1. Ba₂N₆BrF (space group #6): r2SCAN meta-GGA enthalpy of formation -1.2 eV atom⁻¹
2. Ti₃Pd₃GeSi₂ (space group #44): DFT-LDA (remark: doubtful: it includes the strain energy of another functional's geometry) enthalpy of formation -0.7 eV atom⁻¹
3. Pb₂CdSnSe₂S₂ (space group #6): SOGGA11 enthalpy of formation -0.5 eV atom⁻¹
4. TiSe₂ (titanium diselenide) (space group #194): r²SCAN+rVV10 (remark: doubtful: it includes the strain energy of another functional's geometry) enthalpy of formation -1.2 eV atom⁻¹
5. Ti2PdAuGa4 (space group Amm2): r2SCAN meta-GGA enthalpy of formation -0.4 eV atom⁻¹
6. Mn₃PtN (space group #115): DFT-LDA enthalpy of formation -0.4 eV atom⁻¹
7. Cd₄Hg₄Se₇Te (space group #25): GGA-PBEsol enthalpy of formation -0.4 eV atom⁻¹
8. Pb2H6Zn (space group P21/c): r2SCAN meta-GGA (remark: doubtful: it includes the strain energy of another functional's geometry) enthalpy of formation 0.3 eV atom⁻¹
9. Ti₇W₆O₃₀ (space group #143): GGA-PBEsol enthalpy of formation -2.6 eV atom⁻¹
10. TiPtCo₂ (space group #11): BEEF-vdW (remark: doubtful: it includes the strain energy of another functional's geometry) enthalpy of formation -0.4 eV atom⁻¹
11. EuPt (space group P63/mmc): HSE06 hybrid DFT enthalpy of formation -0.9 eV atom⁻¹
12. AgC₄P₃ (space group #46): r²SCAN+D3(BJ) enthalpy of formation 0.9 eV atom⁻¹
13. Mg₃Pt₂Cd₂ (space group #166): r2SCAN meta-GGA enthalpy of formation -0.5 eV atom⁻¹
14. TiRu₂Al₅ (space group #47): r²SCAN+rVV10 enthalpy of formation -0.5 eV atom⁻¹
15. Sr₃PtAl₂InSn₂ (space group #38): r2SCAN meta-GGA enthalpy of formation -0.7 eV atom⁻¹
16. TaZnIn₂ (space group #123): optB88-vdW (remark: doubtful: it includes the strain energy of another functional's geometry) enthalpy of formation 0.3 eV atom⁻¹
17. Ag₆AsPS₈ (space group #6): PET-OMAD-S (machine-learned potential) enthalpy of formation -0.1 eV atom⁻¹
18. C12H8N2Se4 (space group P-1): rVV10 enthalpy of formation 0.1 eV atom⁻¹
19. InRhCo2C (space group P4/mmm): mBEEF (remark: doubtful: it includes the strain energy of another functional's geometry) enthalpy of formation 0.0 eV atom⁻¹
20. Hg₂CdTe₃ (space group #139): MACE-MPA-0 (machine-learned potential) enthalpy of formation -0.1 eV atom⁻¹
21. Fe2Pd8Pt (space group C2/m): MACE-MPA-0 (machine-learned potential) enthalpy of formation -0.1 eV atom⁻¹
22. W2MoS2Se4 (space group P3m1): r²SCAN+D3(BJ) enthalpy of formation -0.8 eV atom⁻¹
23. Li₂ZnSnS₄ (space group #112): MACE-MPA-0 (machine-learned potential) enthalpy of formation -0.9 eV atom⁻¹
24. Hf4O4TeS3 (space group Amm2): r²SCAN+D3(BJ) enthalpy of formation -2.7 eV atom⁻¹